How well do first-principles methods describe BaCrF5 (P212121)?

### Néel temperature
| source | value | notes |
|---|---|---|
| r2SCAN+U | 1.5 K | calculated |
| lab | 3.4 K | orthorhombic |